r²SCAN+rVV10 run on Mg3In2Ge3Te9 (space group P3m1, No. 156) finished: mean atomic volume = 30.1 Å³ per atom
r²SCAN+rVV10 run on In2AlAs3 (space group I-4m2) finished: B0 = 66 GPa
DFT-r2SCAN run on Cs2NaGe3As (space group P213, No. 198) finished: mean atomic volume = 35.8 Å³ per atom
G0W0 from r²SCAN (with r²SCAN's spin-orbit coupling added) run on LiSnAsTe (space group I212121, No. 24) finished: calculated minimum direct band gap (G0W0+SOC) = 1.63 eV, smallest vertical gap minus band gap by single-shot GW including spin-orbit effects = 0.00 eV